amorphous mixed oxide of indium, gallium and zinc in the atomic proportions 2:1:3, Ga atom (bonded to 5 O at 1.89 to 2.07 Å), no defects, quench #5 | HSE06 on r²SCAN geometries (remark: such values missed their lab check; a learned potential made the glass) | quadrupole coupling C_Q of ⁷¹Ga 10.4 MHz
monoclinic P21/c ZrO2 with 6.25% cation-site Nd doping and 1.56% of O sites vacant for charge compensation, in-plane lattice fixed to the polar phase's (001) plane at +2% biaxial strain, most stable orientation of this phase, one Zr30Nd2O63 special quasirandom structure | DFT-LDA (remark: not checked against measurements) | energy relative to the polar Pca21 film -46.6 meV per formula unit
amorphous Ga-Zn oxide (Ga:Zn = 5:1), O atom (bonded to 3 Ga at 1.88 to 1.92 Å), defect-free, quenched sample 6 | HSE06 on r²SCAN geometries (remark: such values missed their lab check; a learned potential made the glass) | quadrupole coupling C_Q of ¹⁷O 6.69 MHz
distorted cubic TaN(100) without adsorbates, C atom (bonded to 2 H, C and Ga, and to Ta of the surface) of intact adsorbed GaEt3, surface coverage 0.65 nm⁻² | PBEsol ΔSCF on r²SCAN+rVV10 geometries (remark: its lab check passed, but had no case like this; the thin slab distorts; the surface is metastable, as it has a lower form; the slab is probably too thin, so it may be 0.4 eV off) | core-level C 1s binding energy (from the Fermi level, calibrated to one measured line) 284.58 eV
Cl/Si(001)-(2×1), band of the symmetric Si-Cl stretch of Cl bonded to Si (mixed with the Si-Si stretch of Si bonded to three Cl and Si; motion of the slab's own bonds; one mode per cell) at the reacting site after the step SiCl2(g) + Cl* → SiCl3* (at a surface Si atom), slab model with a cell area of 2.4 nm² | GGA-PBEsol (remark: not checked against measurements; the product may have lower forms; less sure, as it couples to atoms that were held) | infrared intensity (per cell, field normal to the surface) 2.5 km/mol
InGaZnO4 in a low-density amorphous state at 5.24 g/cm³, O atom (neighbours In at 2.12 Å (which has 6 O), In at 2.14 Å (5 O), In at 2.15 Å (6 O)), melt-quench model no. 8, without defects, 1 eV smearing, energy calibration from the experimental ZnO peak position | r²SCAN with a full core hole (remark: not checked against measurements; a learned potential made the glass) | peak cross-section of the O K-edge absorption (1st of 2 peaks) 0.93 Mb | peak cross-section of the O K-edge absorption (2nd of 2 peaks) 0.97 Mb
interstitial Y in 42% H a-SiC:H, q = 0, average of the lowest-energy sites of the cells | r²SCAN+rVV10 on r²SCAN geometries (remark: not checked against measurements; the glass is a bond-switching model; charge or spin leaves the guest in some cells) | solution energy (against bulk Y) 0.47 eV | solution energy (against a free Y atom) -3.86 eV
gaseous PH, name: phosphorus monohydride | binary-encounter-Bethe (BEB) theory on G0W0 levels//ωB97X-D3(BJ) (remark: not checked against measurements) | electron energy at the peak of the ionization cross section 56 eV